DFT results

Zr$_7$MnCo$_{12}$CuSn$_7$ in F$\bar{4}$3m by PBEsol => modulus of rigidity (G) 76 GPa, Young's modulus 196 GPa
BaGeN$_2$ in Cmce by r2SCAN => modulus of rigidity (G) 28 GPa, Young's modulus 77 GPa
CaY$_3$O$_2$N$_2$ in R$\bar{3}$m by r2SCAN => modulus of rigidity (G) 106 GPa, Young's modulus 257 GPa
V$_2$NH in R$\bar{3}$m by r2SCAN => modulus of rigidity (G) 141 GPa, Young's modulus 361 GPa
SrGa$_2$P$_2$ in R$\bar{3}$m by r2SCAN => modulus of rigidity (G) 49 GPa, Young's modulus 119 GPa
Cs$_2$MgTiMo$_4$O$_{16}$ in P$\bar{1}$ by r2SCAN => modulus of rigidity (G) 16 GPa, Young's modulus 33 GPa
trigonal Mg$_3$As$_2$ by r²SCAN+rVV10 => modulus of rigidity (G) 28 GPa, Young's modulus 73 GPa
HgVO$_3$ in P$\bar{1}$ by r2SCAN => modulus of rigidity (G) 16 GPa, Young's modulus 42 GPa